| Crystal | Space group | System | Theory | Remark | Result |
|---|---|---|---|---|---|
| an extra Co atom in amorphous AlN | - | charge +1, Fermi level at mid-gap, mean over cells' lowest sites | DD-PBE0 on r²SCAN geometries | not checked against measurements; a learned potential made the glass | solution energy relative to a free Co atom -2.65 eV |
| Ti (titanium) | P63/mmc | Zn substituting for Ti at the I2 intrinsic stacking fault on (0001) | PBEsol on r²SCAN geometries | not checked against measurements | segregation energy at the site closest to the fault plane (negative = bound) -0.173 eV |
| a-InGaZnO4 obtained at a quenching rate of 3 K ps⁻¹ | - | In atom (bonded to 5 O; 2.19 Å from the defect) at an O vacancy (charge +2; the missing O was bonded to 2 In and 2 Zn; nearest metals Zn at 2.1 Å, In at 2.2 Å, In at 2.3 Å, Zn at 2.5 Å and Ga at 2.7 Å) | HSE06 on r²SCAN geometries | such values missed their lab check, which had only other elements; a learned potential made the glass; includes a lasting rearrangement of the glass; the sign means little, as η is near 1 | ¹¹⁵In quadrupole coupling C_Q (eQV_zz/h) -211 MHz |
| Si–Si bond breaking by F⁻ attack on Si(SiH3)F2-SiH3 in water (cluster model for Si) | - | explicit solvation by 6 further H2O, 1 mol dm⁻³ etchant, by an associative mechanism | PBE0-D3(BJ)/SMD//B3LYP-D4 | this method missed its lab check | maximum Gibbs energy rise from the reactants or any on- or off-path minimum to a later transition state at 25 °C 63.4 kJ mol⁻¹; log10 of the Eyring rate constant per bond (s⁻¹) at 25 °C and 1 M etchant 1.7 |
| m-hafnium oxide | - | Si substituting for Hf next to Si substituting for Hf (Si(Hf)–Si(Hf)), charge +1, C1 symmetry, local vibrational mode: the highest of 2, mainly a stretch of O-Si | r²SCAN | its lab check passed, but had no case like this | harmonic frequency ω 947 1/cm; harmonic mode frequency ω (96-site supercell, Brillouin zone sampled at one point) 944 1/cm; mode wavenumber in the harmonic approximation when both Si atoms in the defect are ³⁰Si rather than ²⁸Si 942 1/cm; ω_harm (¹⁶O→¹⁸O, one O at 1.64 Å from defect Si) 908 1/cm |
| reaction CoCp(CO)2* → Co(CO)2* + (Cp)* on Co/Si-terminated CoSi(100) precovered with 1.9 (Cp) per nm² | - | surface cell area 1.56 nm² | harmonic transition-state theory on r²SCAN+rVV10//rev-vdW-DF2 | the same calculation in rev-vdW-DF2 missed its lab check on clean surfaces' barriers; the energy of spin polarization is rev-vdW-DF2's; an adsorbed state may be short-lived; the barrier may be far too high, as the path may not begin at the reactant's lowest pose; the slab's lower magnetic state isn't used; may be too fast, as any rise to the separated fragments isn't counted | log10 of the forward rate constant in s⁻¹ at 200 °C 4.8; log10 of the forward rate constant in s⁻¹ at 300 °C 6.5; log10 of the forward rate constant in s⁻¹ at 400 °C 7.6 |
| bare Ni(111) | - | band of the symmetric Ni-Cl stretch of Cl bonded to three Ni (mixed with the motion of the slab's own bonds; one mode per cell) at the reacting site after the step MoO2Cl2 → MoO2Cl* + Cl*, 0.8 nm² cell | rev-vdW-DF2 | the product may have lower forms | average length of the bonds undergoing the stretching vibration 2.275 Å |
| amorphous In-Ga-Zn oxide (In:Ga:Zn = 1:1:2) | - | Zn atom (bonded to 4 O at 1.89 to 2.02 Å), defect-free, quenched sample 8 | HSE06 on r²SCAN geometries | such values missed their lab check; a learned potential made the glass | ⁶⁷Zn C_Q 19.5 MHz |
| Ir (iridium) | Fm-3m | (111) cleavage through a layer of substitutional Cr on Ir sites, 3.91 Cr atoms/nm² (1 per 4 primitive surface cells), charge-neutral supercell, cleaved between atomic layers 2.22 Å apart | r²SCAN | r2SCAN probably overstates the clean faces' magnetism | ideal work of separation (rigid, fully separated) 5.327 J/m2 |
| zircon-type ZrSiO4 | - | K substituting for Si (K(Si)), each chemical potential set to the energy per atom of the pure element | rev-vdW-DF2 with HSE06 band edges | not converged with the cell's size; not checked against measurements | defect formation energy E^f for a mid-gap Fermi level 10.32 eV; most stable charge state with the Fermi level at midgap -3 e |
| amorphous Ga-Zn oxide (Ga:Zn = 2:1) | - | O atom (bonded to 2 Ga and 1 Zn; 3.46 Å from the defect) at an O vacancy with one H 2.8 Å away (charge -1; as H on metal; the missing O was bonded to 2 Ga and 1 Zn; the metals nearest to the vacant site are Ga at 1.5 Å, Ga at 1.5 Å, Zn at 2.6 Å, Ga at 3.5 Å and Zn at 3.5 Å) | LAK on r²SCAN geometries | such values missed their lab check; a learned potential made the glass; metals trap two of the electrons | ¹⁷O quadrupolar coupling constant C_Q 4.88 MHz |
| TiSi (titanium monosilicide) | Pnma | Mo substituting for Ti (Mo(Ti)), rich limits from the elemental reference phases or the onset of spontaneous vacancy formation, neglecting secondary compound phases | optB86b-vdW on r²SCAN geometries | not checked against measurements | defect formation energy of dissolved Mo, Ti-rich chemical potentials, bulk Mo reference 1.06 eV; defect formation energy of dissolved Mo, Si-rich chemical potentials, bulk Mo reference -0.49 eV |